First-principles data

La3FeNiAu2 (Cm) was studied in hybrid DFT (HSE06) (remark: not the ground state), where its net magnetization equals 0.40 μ_B/atom.
Within r2SCAN+rVV10, tetragonal YFeB (P4/nmm) is found to have a net magnetization of 0.55 μ_B/atom.
rhombohedral LaBiTiAlO6 (R3) was studied in TPSS, where its net magnetization equals 0.10 μ_B/atom.
tetragonal Fe2RuIn3 (P4/mmm) was studied in hybrid DFT (HSE06), where its net magnetization equals 0.99 μ_B/atom.
Within HISS, tetragonal ZrTaFe2 (P4/mmm) is found to have a net magnetization of 0.89 μ_B/atom.
monoclinic Cd2MnI2Cl4 (C2/m) was studied in MS2, where its net magnetization equals 0.56 μ_B/atom.
Within BEEF-vdW, YMn2Cu (R3m) (on the lattice of YMn2Zn) is found to have a net magnetization of 0.00 μ_B/atom.
cubic ZrCoPtZn (F-43m) (lattice parameters set to ZrCoNiZn values) was studied in MS-B86bl, where its net magnetization equals 0.25 μ_B/atom.
monoclinic Gd3CsNa2S6 (C2/m) was studied in hybrid DFT (HSE06), where its net magnetization equals 1.75 μ_B/atom.
Within DFT (r2SCAN), cubic HfFe4Pd (F-43m) is found to have a net magnetization of 1.58 μ_B/atom.
Within DFT (PBEsol), rhombohedral W2CoIr3 (R-3m) (remark: not the ground state) is found to have a net magnetization of 0.22 μ_B/atom.
tetragonal RhCo3Zn4 (P4/mmm) (lattice parameters set to RhPt3Zn4 values) was studied in hybrid DFT (HSE06) (remark: doubtful: the cell isn't fully relaxed), where its net magnetization equals 0.64 μ_B/atom.
Sr2IrRuFe2Ge4 (C222) was studied in DFT (LDA), where its net magnetization equals 0.29 μ_B/atom.
tetragonal TiZn (P4/mmm) was studied in hybrid DFT (HSE06), where its net magnetization equals 0.48 μ_B/atom.
Within OFR2, tetragonal CoNiCu (I4mm) is found to have a net magnetization of 0.75 μ_B/atom.
Within PBEsol+SOC, monoclinic Fe2Pt2Ga (C2/m) is found to have a net magnetization of 1.11 μ_B/atom.